{"formula": "Cu4 Mn1 Se3 Te1", "sg": "Cm, monoclinic", "xc": "HSE06", "magnetic moment [μB/atom]": 0.3}